First-principles data

## V4Mo3Co (space group P4/mmm)
r²SCAN results
remark: doubtful: two programs disagree under PBEsol
refractive index at 589 nm: 3.633
extinction coefficient at 589 nm: 3.974
extinction coefficient at 193 nm: 2.800

## GeMg4O5 (space group I4/mmm), at 10 GPa
GGA-PBEsol results
refractive index at 589 nm: 2.089
refractive index at 193 nm: 2.235
extinction coefficient at 193 nm: 0.873

## HgGeSe (space group P2₁/m)
GGA-PBEsol results
remark: doubtful
refractive index at 589 nm: 4.005

## Mn₃B (space group Pnma)
GGA-PBEsol results
refractive index at 589 nm: 3.784
refractive index at 193 nm: 1.126

## V₂ReAl (space group P4₂/mmc)
GGA-PBEsol results
remark: doubtful: two programs disagree under PBEsol
refractive index at 589 nm: 3.803
extinction coefficient at 589 nm: 3.428
extinction coefficient at 193 nm: 1.900

## Fe₃CoN₄ (space group P4̄3m)
GGA-PBEsol results
remark: doubtful: two programs disagree under PBEsol
refractive index at 589 nm: 2.412
extinction coefficient at 589 nm: 4.218
extinction coefficient at 193 nm: 1.385

## Rb2In2PbSn (space group P4mm)
TM results
refractive index at 589 nm: 3.444
refractive index at 193 nm: 0.382
extinction coefficient at 193 nm: 1.269

## NiPt₃Si₈ (space group Pm3̄m), (110) biaxial strain, ε = +1.2%
r²SCAN results
remark: doubtful
refractive index at 589 nm: 3.545
extinction coefficient at 589 nm: 1.668